Computed values

## Ru_n cluster (n = 2) on Si(100)-(2×1) precovered with one NH₂ + H pair per dimer, all NH₂ on a single side of the dimer row, lowest form found, including any reaction with the surface
GGA-PBEsol results
remark: the same calculation in r2SCAN+rVV10 missed its lab check; may include a change of the surface itself; an atom lies within the surface; it reacts with the surface, and a lower structure may well be missing
energy per atom to break the cluster up completely into isolated adatoms on the surface: -0.04 eV